First-principles data

## ScRuAl5 (space group No. 123), point defect Au_Ru, 1/4 substitution
HSE results
electronic density of states near the Fermi level (within about 0.4 eV): 0.241 states/eV per atom

## AlB2-type ScB2 (space group P6/mmm), Mn substituting for Sc, 1 in 8
HSE results
remark: doubtful
total magnetization of the cell: 3.466 μ_B

## CoAl6Si2 (space group No. 157), neutral point defect V_Al (12-fold site), relative to the pure elements, supercell of 27 atoms
PET-MAD-S 1.6 (machine-learned potential) results
ΔE_f: 1.4 eV

## MgO (space group Fm-3m), As substituting for Mg, 1 in 27
DFT-LDA results
total magnetization of the cell: 1 μ_B
highest spin magnetic moment among all atomic sites: 0.253 μ_B

## Cr3C2 (space group No. 63), point defect Co_Cr (site 1 of 2), 1/18 substitution
r²SCAN results
electronic density of states near the Fermi level (within about 0.4 eV): 0.741 states/eV per atom

## Sr2MnO3F (100) surface (space group No. 129), slab thickness = 9.5 Å
r²SCAN results
remark: not the ground state
work function φ: 2.7 eV

## UPt (11-20) surface (space group No. 166), slab thickness = 5.7 Å
r²SCAN results
remark: doubtful
γ_surf: 1.1 J m-2

## Pd4CuIn (space group C2/m)
PET-MAD-S 1.6 (machine-learned potential) results
remark: without LO-TO splitting
highest optical phonon frequency at Γ: 205 1/cm

## MnRe5Cd2Ge4 (space group Cmmm)
HSE results
remark: not the ground state
electronic density of states near the Fermi level (within about 0.4 eV): 0.391 states/eV per atom
spin polarisation near the Fermi level: -10.06 %
VRH shear modulus G: 84.75 GPa
polycrystalline Young's modulus (Hill): 217.5 GPa
highest spin magnetic moment among all atomic sites: 4.142 μ_B
Poisson's ratio (Hill): 0.283

## NaBaTa2O6 (space group C2/m), C substituting for O (site 2 of 2), 1 in 18
HSE results
electronic density of states near the Fermi level (within about 0.4 eV): 0.113 states/eV per atom

## RhPdO2 delafossite, neutral point defect V_O, 28-atom supercell
r²SCAN results
electronic density of states near the Fermi level (within about 0.4 eV): 0.258 states/eV per atom

## PdAuO2 (space group No. 194), point defect Cu_Au, 1/8 substitution
r²SCAN results
lattice parameter a: 3.227 Å
unit-cell edge length c: 11.91 Å
⟨d⟩ from the doped site to its 2 NNs: 1.856 Å
volume change per atom: -0.892 %

## LaBS3 (space group No. 12), point defect Si_B, 1/8 substitution
r²SCAN results
lattice parameter a: 10.60 Å
cell length b: 8.378 Å
unit-cell edge length c: 4.522 Å
⟨d⟩ from the doped site to its 4 NNs: 2.104 Å
volume change per atom: 2.044 %

## Ga5PAs3Sb (space group R3m), (11-20) surface, 6.1 Å film
HSE results
calculated minimum vertical band gap: 0.932 eV

## InGa5N3PAs2 (space group No. 8)
r²SCAN results
calculated energy band gap: 0.0 eV

## Co4AsP3S4 (space group No. 8)
r²SCAN results
remark: doubtful: the gap is so narrow that the bands may be inverted
m_e*: 0.73 m0